- indium telluride (InTe2) (Pmma): PET-MAD, harmonic, on a structure that the potential relaxed and DFT didn't lowest optical phonon at Γ (negative if imaginary) by a learned potential 12 cm⁻¹, highest phonon at Γ without the LO shift by a learned potential 194 cm⁻¹, lowest phonon among the waves that double the cell (negative if imaginary) by a learned potential 7 cm⁻¹, most imaginary phonon (negative, or 0 if there is none) by a learned potential 0 cm⁻¹, top of the phonon spectrum by a learned potential 194 cm⁻¹, mean phonon frequency by a learned potential 99 cm⁻¹
- lanthanum nickel manganese nitride (LaNiMn2N3) (Cmcm): PET-OMat, harmonic, on a structure that the potential relaxed and DFT didn't lowest optical phonon at Γ (negative if imaginary) by a learned potential 26 cm⁻¹, highest phonon at Γ without the LO shift by a learned potential 704 cm⁻¹, lowest phonon among the waves that double the cell (negative if imaginary) by a learned potential -128 cm⁻¹, most imaginary phonon (negative, or 0 if there is none) by a learned potential -128 cm⁻¹, top of the phonon spectrum by a learned potential 704 cm⁻¹
- La2AlSe5 (Cm): PET-MAD, harmonic, on a structure that the potential relaxed and DFT didn't lowest optical phonon at Γ (negative if imaginary) by a learned potential 29 cm⁻¹, highest phonon at Γ without the LO shift by a learned potential 404 cm⁻¹, lowest phonon among the waves that double the cell (negative if imaginary) by a learned potential 23 cm⁻¹, most imaginary phonon (negative, or 0 if there is none) by a learned potential 0 cm⁻¹, top of the phonon spectrum by a learned potential 418 cm⁻¹, mean phonon frequency by a learned potential 144 cm⁻¹
- SrCr3Si (Pmma): PET-OMat, harmonic, on a structure that the potential relaxed and DFT didn't lowest optical phonon at Γ (negative if imaginary) by a learned potential -26 cm⁻¹, highest phonon at Γ without the LO shift by a learned potential 384 cm⁻¹, lowest phonon among the waves that double the cell (negative if imaginary) by a learned potential -23 cm⁻¹, most imaginary phonon (negative, or 0 if there is none) by a learned potential -26 cm⁻¹, top of the phonon spectrum by a learned potential 399 cm⁻¹
- AgSbS2 (Fd-3m): a learned potential, harmonic, on a structure that the potential relaxed and DFT didn't lowest optical phonon at Γ (negative if imaginary) by a learned potential -8 cm⁻¹, highest phonon at Γ without the LO shift by a learned potential 257 cm⁻¹, lowest phonon among the waves that double the cell (negative if imaginary) by a learned potential -107 cm⁻¹, most imaginary phonon (negative, or 0 if there is none) by a learned potential -107 cm⁻¹, top of the phonon spectrum by a learned potential 271 cm⁻¹
- copper ruthenium oxide (Cu2RuO5) (P2/m): PET-OMat, harmonic, on a structure that the potential relaxed and DFT didn't lowest optical phonon at Γ (negative if imaginary) by a learned potential 80 cm⁻¹, highest phonon at Γ without the LO shift by a learned potential 712 cm⁻¹, lowest phonon among the waves that double the cell (negative if imaginary) by a learned potential 35 cm⁻¹, most imaginary phonon (negative, or 0 if there is none) by a learned potential 0 cm⁻¹, top of the phonon spectrum by a learned potential 720 cm⁻¹, mean phonon frequency by a learned potential 336 cm⁻¹
- V2BaO2F8 (P-1): a learned potential, harmonic, on a structure that the potential relaxed and DFT didn't lowest optical phonon at Γ (negative if imaginary) by a learned potential 34 cm⁻¹, highest phonon at Γ without the LO shift by a learned potential 1085 cm⁻¹, lowest phonon among the waves that double the cell (negative if imaginary) by a learned potential -7 cm⁻¹, top of the phonon spectrum by a learned potential 1086 cm⁻¹
- strontium yttrium nickel oxide (SrY2NiO5) (Pnma): PET-OMat, harmonic, on a structure that the potential relaxed and DFT didn't lowest optical phonon at Γ (negative if imaginary) by a learned potential 67 cm⁻¹, highest phonon at Γ without the LO shift by a learned potential 609 cm⁻¹, lowest phonon among the waves that double the cell (negative if imaginary) by a learned potential 42 cm⁻¹, most imaginary phonon (negative, or 0 if there is none) by a learned potential 0 cm⁻¹, top of the phonon spectrum by a learned potential 615 cm⁻¹, mean phonon frequency by a learned potential 282 cm⁻¹
- Be2SiON2 (Cmc2_1): a learned potential, harmonic, on a structure that the potential relaxed and DFT didn't lowest optical phonon at Γ (negative if imaginary) by a learned potential 258 cm⁻¹, highest phonon at Γ without the LO shift by a learned potential 1012 cm⁻¹, lowest phonon among the waves that double the cell (negative if imaginary) by a learned potential 135 cm⁻¹, most imaginary phonon (negative, or 0 if there is none) by a learned potential 0 cm⁻¹, top of the phonon spectrum by a learned potential 1185 cm⁻¹, mean phonon frequency by a learned potential 633 cm⁻¹
- bismuth zinc zirconium oxide (Bi2ZnZrO6) (Cc): PET-MAD, harmonic, on a structure that the potential relaxed and DFT didn't lowest optical phonon at Γ (negative if imaginary) by a learned potential 54 cm⁻¹, highest phonon at Γ without the LO shift by a learned potential 641 cm⁻¹, lowest phonon among the waves that double the cell (negative if imaginary) by a learned potential 49 cm⁻¹, most imaginary phonon (negative, or 0 if there is none) by a learned potential 0 cm⁻¹, top of the phonon spectrum by a learned potential 654 cm⁻¹, mean phonon frequency by a learned potential 290 cm⁻¹
- Nd2Tb4O10 (P2/m): PET-OMat, harmonic, on a structure that the potential relaxed and DFT didn't lowest optical phonon at Γ (negative if imaginary) by a learned potential 39 cm⁻¹, highest phonon at Γ without the LO shift by a learned potential 832 cm⁻¹, lowest phonon among the waves that double the cell (negative if imaginary) by a learned potential 6 cm⁻¹, most imaginary phonon (negative, or 0 if there is none) by a learned potential 0 cm⁻¹, top of the phonon spectrum by a learned potential 833 cm⁻¹, mean phonon frequency by a learned potential 290 cm⁻¹
- indium aluminum oxide (In2AlO4) (P2/m): PET-MAD, harmonic, on a structure that the potential relaxed and DFT didn't lowest optical phonon at Γ (negative if imaginary) by a learned potential 18 cm⁻¹, highest phonon at Γ without the LO shift by a learned potential 840 cm⁻¹, lowest phonon among the waves that double the cell (negative if imaginary) by a learned potential 8 cm⁻¹, most imaginary phonon (negative, or 0 if there is none) by a learned potential 0 cm⁻¹, top of the phonon spectrum by a learned potential 890 cm⁻¹, mean phonon frequency by a learned potential 370 cm⁻¹
- barium tin oxide (BaSn2O5) (Pbam): PET-MAD, harmonic, on a structure that the potential relaxed and DFT didn't lowest optical phonon at Γ (negative if imaginary) by a learned potential 76 cm⁻¹, highest phonon at Γ without the LO shift by a learned potential 687 cm⁻¹, lowest phonon among the waves that double the cell (negative if imaginary) by a learned potential 51 cm⁻¹, most imaginary phonon (negative, or 0 if there is none) by a learned potential 0 cm⁻¹, top of the phonon spectrum by a learned potential 715 cm⁻¹, mean phonon frequency by a learned potential 331 cm⁻¹
- ScGaTe2Se (Pnma): PET-MAD, harmonic, on a structure that the potential relaxed and DFT didn't lowest optical phonon at Γ (negative if imaginary) by a learned potential 27 cm⁻¹, highest phonon at Γ without the LO shift by a learned potential 258 cm⁻¹, lowest phonon among the waves that double the cell (negative if imaginary) by a learned potential 21 cm⁻¹, most imaginary phonon (negative, or 0 if there is none) by a learned potential 0 cm⁻¹, top of the phonon spectrum by a learned potential 267 cm⁻¹, mean phonon frequency by a learned potential 137 cm⁻¹
- TiMo3Sn2 (P3m1): PET-MAD, harmonic, on a structure that the potential relaxed and DFT didn't lowest optical phonon at Γ (negative if imaginary) by a learned potential 6 cm⁻¹, highest phonon at Γ without the LO shift by a learned potential 272 cm⁻¹, lowest phonon among the waves that double the cell (negative if imaginary) by a learned potential 3 cm⁻¹, most imaginary phonon (negative, or 0 if there is none) by a learned potential 0 cm⁻¹, top of the phonon spectrum by a learned potential 292 cm⁻¹, mean phonon frequency by a learned potential 167 cm⁻¹
- nickel scandium selenide (NiSc2Se5) (Cm): PET-OMat, harmonic, on a structure that the potential relaxed and DFT didn't lowest optical phonon at Γ (negative if imaginary) by a learned potential 21 cm⁻¹, highest phonon at Γ without the LO shift by a learned potential 314 cm⁻¹, lowest phonon among the waves that double the cell (negative if imaginary) by a learned potential 11 cm⁻¹, most imaginary phonon (negative, or 0 if there is none) by a learned potential 0 cm⁻¹, top of the phonon spectrum by a learned potential 314 cm⁻¹, mean phonon frequency by a learned potential 156 cm⁻¹
- lead zirconium oxide (PbZr3O2) (Pc): PET-OMat, harmonic, on a structure that the potential relaxed and DFT didn't lowest optical phonon at Γ (negative if imaginary) by a learned potential 11 cm⁻¹, highest phonon at Γ without the LO shift by a learned potential 791 cm⁻¹, lowest phonon among the waves that double the cell (negative if imaginary) by a learned potential -2 cm⁻¹, top of the phonon spectrum by a learned potential 791 cm⁻¹
- La4AsO2 (Cmcm): PET-OMat, harmonic, on a structure that the potential relaxed and DFT didn't lowest optical phonon at Γ (negative if imaginary) by a learned potential 38 cm⁻¹, highest phonon at Γ without the LO shift by a learned potential 299 cm⁻¹, lowest phonon among the waves that double the cell (negative if imaginary) by a learned potential 20 cm⁻¹, most imaginary phonon (negative, or 0 if there is none) by a learned potential 0 cm⁻¹, top of the phonon spectrum by a learned potential 310 cm⁻¹, mean phonon frequency by a learned potential 147 cm⁻¹
- ZnSn2SiO5 (P21): PET-MAD, harmonic, on a structure that the potential relaxed and DFT didn't lowest optical phonon at Γ (negative if imaginary) by a learned potential 51 cm⁻¹, highest phonon at Γ without the LO shift by a learned potential 1032 cm⁻¹, lowest phonon among the waves that double the cell (negative if imaginary) by a learned potential 26 cm⁻¹, most imaginary phonon (negative, or 0 if there is none) by a learned potential 0 cm⁻¹, top of the phonon spectrum by a learned potential 1045 cm⁻¹, mean phonon frequency by a learned potential 357 cm⁻¹
- PdCoCrSrP3 (Pnma): PET-OMat, harmonic, on a structure that the potential relaxed and DFT didn't lowest optical phonon at Γ (negative if imaginary) by a learned potential 34 cm⁻¹, highest phonon at Γ without the LO shift by a learned potential 378 cm⁻¹, lowest phonon among the waves that double the cell (negative if imaginary) by a learned potential -14 cm⁻¹, most imaginary phonon (negative, or 0 if there is none) by a learned potential -14 cm⁻¹, top of the phonon spectrum by a learned potential 386 cm⁻¹
- LaTi4Pd2 (Cmmm): a learned potential, harmonic, on a structure that the potential relaxed and DFT didn't lowest optical phonon at Γ (negative if imaginary) by a learned potential 85 cm⁻¹, highest phonon at Γ without the LO shift by a learned potential 298 cm⁻¹, lowest phonon among the waves that double the cell (negative if imaginary) by a learned potential 38 cm⁻¹, most imaginary phonon (negative, or 0 if there is none) by a learned potential 0 cm⁻¹, top of the phonon spectrum by a learned potential 315 cm⁻¹, mean phonon frequency by a learned potential 168 cm⁻¹
- Ta2ON2 (Pmn2_1): PET-MAD, harmonic, on a structure that the potential relaxed and DFT didn't lowest optical phonon at Γ (negative if imaginary) by a learned potential 92 cm⁻¹, highest phonon at Γ without the LO shift by a learned potential 796 cm⁻¹, lowest phonon among the waves that double the cell (negative if imaginary) by a learned potential 55 cm⁻¹, most imaginary phonon (negative, or 0 if there is none) by a learned potential 0 cm⁻¹, top of the phonon spectrum by a learned potential 797 cm⁻¹, mean phonon frequency by a learned potential 368 cm⁻¹
- Sc2RhO5 (Pmn21): PET-OMat, harmonic, on a structure that the potential relaxed and DFT didn't lowest optical phonon at Γ (negative if imaginary) by a learned potential 11 cm⁻¹, highest phonon at Γ without the LO shift by a learned potential 739 cm⁻¹, lowest phonon among the waves that double the cell (negative if imaginary) by a learned potential 5 cm⁻¹, most imaginary phonon (negative, or 0 if there is none) by a learned potential 0 cm⁻¹, top of the phonon spectrum by a learned potential 739 cm⁻¹, mean phonon frequency by a learned potential 372 cm⁻¹
- magnesium aluminum oxide (MgAl3O) (P3m1): PET-MAD, harmonic, on a structure that the potential relaxed and DFT didn't lowest optical phonon at Γ (negative if imaginary) by a learned potential 31 cm⁻¹, highest phonon at Γ without the LO shift by a learned potential 875 cm⁻¹, lowest phonon among the waves that double the cell (negative if imaginary) by a learned potential 15 cm⁻¹, most imaginary phonon (negative, or 0 if there is none) by a learned potential 0 cm⁻¹, top of the phonon spectrum by a learned potential 875 cm⁻¹, mean phonon frequency by a learned potential 288 cm⁻¹